First-principles data

Q: What does r2SCAN+D3(BJ) give for a sheet of TiSnPtS6 in R3 (2 layers)?
A: The electron effective mass is 1.00 m₀.